(0001) surface of ruthenium with every fcc hollow occupied by one hydrogen atom, C atom (in a molecule with no bond to the surface; bonded to 3 H and C) of intact adsorbed HexSH, coverage 0.99 per nm² / r2SCAN on r2SCAN+rVV10 geometries / Bader charge of C (ground state) 0.04 e
*MoO2Br2 → *MoO2Br + *Br on Mo(321) predosed with bromine to 6.3 atoms nm⁻², 1.11 nm² cell / r2SCAN+rVV10//rev-vdW-DF2 (remark: the same calculation in rev-vdW-DF2 missed its lab check on clean surfaces' barriers; the saddle has no imaginary mode on a rigid slab; the layer rearranges into a higher form than its reference, and a lower one may exist; the clean surface's value is doubtful) / energy of the transition state less that on the clean surface, both relative to the gas 3.31 eV
low quartz (SiO2), complex of aluminum on the silicon site and zirconium on the silicon site (Al_Si–Zr_Si), net spin 2 μB at charge +1 and 1 μB at charge 0, in a metastable form at charge +1 / DD-r2SCAN (remark: the same atoms are lower as another defect; a real capture probably passes through an excited state; from an extrapolated curve; such barriers missed their lab check, and real ones can be far lower) / classical capture barrier from the configuration-coordinate curves (hole capture at charge 0) 0.01 eV
loss of one I atom from adsorbed SiBr2I to the surface, forming SiBr2* and I*, on Si-terminated Mo5Si3(110) / rev-vdW-DF2 (remark: further bonds break past the saddle) / Si-I distance in the transition state (breaking bond) 3.19 Å / magnitude of the transition state's imaginary frequency (rigid slab) 51 cm-1 / net Bader charge on the adsorbate in the transition state -0.71 e / zero-point correction to the forward barrier -0.01 eV
amorphous oxide with a metal composition of In:Ga:Zn = 2:1:1, O atom (bonded to 1 In, 1 Ga and 1 Zn; 3.18 Å from the defect) at an O vacancy holding one H (charge -1; as H on metal; the missing O was bonded to 1 Ga and 2 Zn; nearest metals Zn at 1.6 Å, Ga at 1.6 Å, Zn at 2.6 Å, Zn at 2.7 Å and Zn at 3.4 Å) / HSE06 on r2SCAN geometries (remark: such values missed their lab check; a learned potential made the glass; it may ionize in a larger cell; metals trap two of the electrons, and in HSE06 such forms are almost never as stable as charge +1) / quadrupole coupling C_Q of ¹⁷O 4.45 MHz
Ge vacancy near the SiO2/Si0.75Ge0.25(110) interface (Si0.75Ge0.25 strained to Si), 2.9 Å into the Si0.75Ge0.25 from interface 1, at a site bonded to 1 Ge + 3 Si / HSE06 hybrid DFT (remark: one site in one model; shallow levels aren't counted) / stable charge with the Fermi level at the VBM of Si0.75Ge0.25 0.00 e / stable charge with the Fermi level at the CBM of Si0.75Ge0.25 -2 e
cubic Y2O3 (Ia-3), Al on Y's site next to N on O's site, charge 0, spin 1/2, on the Y site with 6 O at a mean 2.28 Å, about C1 symmetry, nucleus: O with 1 Al at 1.85 Å and 3 Y at 2.33 to 2.41 Å, 2.9 Å from the atom with the most spin / HSE06 hybrid DFT / principal ¹⁷O hyperfine value (smallest in size) -2.24 MHz / principal ¹⁷O hyperfine value (middle in size) -2.28 MHz / principal ¹⁷O hyperfine value (largest in size) -12.1 MHz / core-polarization part of the isotropic ¹⁷O hyperfine coupling 2.51 MHz
hafnium zirconium oxide HfZrO4 (Pc), strontium on the hafnium site (Sr_Hf), net spin 1 μB at charge -1 and 0 μB at charge -2 / HISS + one-dimensional multiphonon theory with HSE06 coupling (remark: one charge is never the lowest (negative U); the host also self-traps holes; near or past the s-wave limit, so it only shows fast capture; such values missed their lab check badly, and real capture can be far faster) / direct multiphonon capture cross-section at 300 K (hole capture at charge -2) 1.7e-13 cm²
Ge_3≡Ge• plus NH2 near the Ge(001) interface with Al2O3, 0.5 Å into the Ge from interface 2, the lower (001) face of Ge against Al2O3 / r2SCAN meta-GGA (remark: one site in one model; the site was built around H, so may be tight; a lower structure may be missing; its depth differs with its charge; not checked against measurements) / passivation reaction energy (negative if exothermic) exchanging atoms with N2 molecules and H2 molecules (Fermi level at mid-gap of Ge) -1.05 eV / passivation reaction energy (negative if exothermic) from NH3, releasing 1/2 H2 (Fermi level at mid-gap of Ge) -0.06 eV
Os (P63/mmc), substitutional As solute on the Os site at the (0001) deformation fault (I2) / r2SCAN meta-GGA (remark: not checked against measurements; the reference site may not be converged) / segregation energy (on the site nearest the fault plane, negative if bound) -0.788 eV
O vacancy near the interface of SiO2 on the (0001) and (000-1) faces of 4H-SiC, 3.5 Å into the amorphous SiO2 from interface 1, the Si face, (0001), of 4H-SiC against SiO2, total charge 0, reaction: Si-Si + a free H atom → Si• + H-Si, or a bridge of H / r2SCAN meta-GGA (remark: one path at one site in one model; the products have a lower arrangement; not checked against measurements) / reverse barrier 2.04 eV
Pt3Ti (Pm-3m), cleavage on the (111) plane, L12 structure, cut between atomic planes 2.26 Å apart, with Pt and Ti outermost on both sides / RPBE on rescaled r2SCAN geometries (remark: not checked against measurements) / relaxed work of separation (both faces together, in the 1×1 cell) 2.91 J/m² / rigid work of separation (both faces together, unrelaxed) 3.21 J/m² / peak traction (in rigid separation, estimated at r2SCAN's peak opening) 26.1 GPa